crystal  symmetry  case  theory  result
Mn2AuBr8  C2/m  -  r²SCAN+U+rVV10  mean Bader basin volume V_Bader of Mn 12.7 Å³; mean Bader basin volume V_Bader of Au 24.1 Å³; mean Bader basin volume V_Bader of Br 34.3 Å³
Sc3CuAu2Zn3  P-62m  -  r2SCAN  product of resistivity and electron mean free path along the least favourable axis 17.1 ×10⁻¹⁶ Ω m²
MgP2  P21/c  -  r²SCAN shifted to the HSE06 gap  theoretical onset–gap separation (E_onset − E_gap) 0.13 eV; direct optical absorption onset E_onset at 10 μm⁻¹ 3.17 eV; α_dir(589 nm) 2.1 per μm; ideal solar cell efficiency for a 0.5 μm thick absorber with direct absorption only 26.2 %
W2MnB2  Immm  -  r2SCAN  Mn spin moment magnitude (with SOC) 1.98 μB; spin contribution to the total magnetic moment with SOC 2.03 μB per formula unit
Ce3Pb4Sn3  Cmmm  -  r2SCAN  Drude plasma energy ħΩ_p 3.53 eV; Fermi velocity vF (rms) 4.77 ×10⁵ m/s; ρ0λ product 21.0 ×10⁻¹⁶ Ω m²; lowest plasma frequency ωp 3.07 eV; maximum plasma frequency 4.03 eV; resistivity–mean free path product along the best axis 17.3 ×10⁻¹⁶ Ω m²
Y2PtSi3  P6/mmm  -  r2SCAN  Bader partial charge averaged over Y sites 1.75 e; Bader partial charge averaged over Pt sites -2.22 e; Bader partial charge averaged over Si sites -0.43 e
TlVCl6  R-3  -  r²SCAN+rVV10  principal component of the electric field gradient at the thallium site -5.21 ×10²¹ V/m²; ηQ(Tl) 0.00; principal component of the electric field gradient at the vanadium site -0.29 ×10²¹ V/m²; ηQ(V) 0.00; magnitude of the V quadrupole coupling constant 0.366 MHz; highest V NQR frequency 0.078 MHz
AcRuIrGe2  I-4m2  99Ru Mössbauer spectrum  r2SCAN  isomer shift (IS) at the Ru site relative to Ru metal -0.53 mm/s; Ru quadrupole coupling constant -0.13 mm/s; principal component of the electric field gradient at the ruthenium site -1.67 ×10²¹ V/m²; ηQ(Ru) 0.00
SrPd5As2  Immm  -  r2SCAN  product of resistivity and electron mean free path along the least favourable axis 19.3 ×10⁻¹⁶ Ω m²
FeHfBr6  C2/c  -  r²SCAN+U+rVV10  θCW -4.8 K
CsTlZnBr4  P21/m  -  r²SCAN shifted to the HSE06 gap with spin–orbit coupling  RI at 589 nm (along b) 1.94; real part of the refractive index at 589 nm with the electric field 44° off the a axis 1.98; RI at 589 nm (21° from the c axis) 2.00
Ca3P14  P21/c  -  HSE06  theoretical Eg^dir 2.33 eV; theoretical E_gap with SO coupling 2.13 eV
Ni2PdPt5  P1  -  r2SCAN  μ0M 0.40 T; degree of spin polarisation at the Fermi energy -37 %
Fr2UO2S2  C2/m  -  r²SCAN with spin–orbit coupling  spin splitting ΔEVB 0.00 meV; k-linear spin-splitting coefficient of the valence band 0.00 eV Å; magnitude of the conduction-band spin splitting 0.00 meV; k-linear conduction-band spin-splitting coefficient 0.00 eV Å
C2H2N10Rb2  P21/c  -  r²SCAN+rVV10  second-order elastic constant C46 -0.9 GPa
Sr2TbInS5  Cmc21  -  r2SCAN  VB1–VB2 splitting 0.03 eV